Computed values

| compound | symmetry | method | ε(0) |
|---|---|---|---|
| UB₂O₆ | C2/c, no. 15 | PBEsol | 7.1 |
| ordered Na₀.₅Li₀.₅VO₃ | C2/c, no. 15 | r2SCAN | 9.3 |
| Hg₂Ge₂O₅ | C2, no. 5 | HSE06 | 6.1 |
| NaZnP | P-6m2 | r2SCAN | 13.4 |